Compound & Symmetry & Method & Remark & Result \\
\hline
Cu$_{16}$Fe$_6$O$_{17}$ & C2 & hybrid DFT (HSE06) & - & magnetic moment 0.00 μB/atom \\
NiSc$_3$O$_6$ & P-1 & hybrid DFT (HSE06) & the magnetic order is undecided & largest atomic magnetic moment 0.89 μ_B; net magnetization 0.10 T; E(lowest non-FM order) − E(FM) 0.0 meV per magnetic atom \\
MgTiTe & I4/mmm & r2SCAN+rVV10 & - & V/N 22.9 A^3/atom \\
Nb2O3 & C2/c & DFT (r2SCAN) & - & modulus of rigidity (G) 79 GPa; Young's modulus of elasticity 213 GPa \\
NaTlRhMo$_2$O$_3$(PO$_4$)$_3$ & Pmmn & r2SCAN+U & - & computed E$_g$^dir 1.34 eV \\
ZnGa$_2$As$_2$ & P3m1 & r2SCAN+rVV10 & - & V/N 21.2 A^3/atom \\
Cs3Bi2CuS5 & R3m & the Wannier-Mott model (on r2SCAN's masses and permittivity) & by the Wannier-Mott model & computed binding energy of the exciton associated with the optical gap 0.06 eV \\
CaFeC$_2$ & Amm2 & DFT (r2SCAN) & - & heat of formation -0.06 eV/atom \\
InGaV$_2$O$_6$ & Pna2$_1$ & hybrid DFT (HSE06) & - & largest atomic magnetic moment 1.49 μ_B; net magnetization 0.00 T; E(lowest non-FM order) − E(FM) -13 meV per magnetic atom \\
BaAg$_3$GaSe$_4$ & I222 & DFT (r2SCAN) & - & magnetic moment 0.00 μB/atom \\
AgSc$_2$O$_2$(PO$_4$) & P-1 & r2SCAN+rVV10 & - & computed band gap 3.22 eV \\
BeFeS2 & R3m & DFT (r2SCAN) & - & modulus of rigidity (G) 39 GPa; Young's modulus of elasticity 100 GPa \\